Computed values

LDA predicts that SnLiNa2 (P63/mmc) has a density of states within about 0.2 eV of the Fermi energy of 0.751 states/eV per atom, an arithmetic mean of the Voigt and Reuss shear moduli of 9.11 GPa, an E_VRH of 24.00 GPa, a single-crystal elastic constant C11 of 33.59 GPa, a single-crystal elastic constant C12 of 19.41 GPa and a single-crystal elastic constant C13 of 13.44 GPa.

PBEsol gives the AuMg3 (0001) surface (P63/mmc) (17.1 Å film) a density of states within about 0.2 eV of the Fermi energy of 0.343 states/eV per atom.

PBEsol gives the Nb2Ta3 (001) surface (C2/m) (10.3 Å film) a density of states within about 0.2 eV of the Fermi energy of 1.199 states/eV per atom.

LDA gives a sheet of ZrSnSe4 (P2/m) (1 layer) a density of states within about 0.2 eV of the Fermi energy of 0.231 states/eV per atom.